Calculations on Ti3Zn2Al2 in Immm with DFT (r2SCAN) yield an occupation n_3d per Ti atom of 3.0, a barycentre of the filled part of the Ti 3d band referenced to the Fermi energy of -1.30 eV, an occupation n_3d per Zn atom of 9.9, a barycentre of the filled part of the Zn 3d band referenced to the Fermi energy of -7.49 eV, an occupation n_3p per Al atom of 2.8 and a barycentre of the filled part of the Al 3p band referenced to the Fermi energy of -2.83 eV.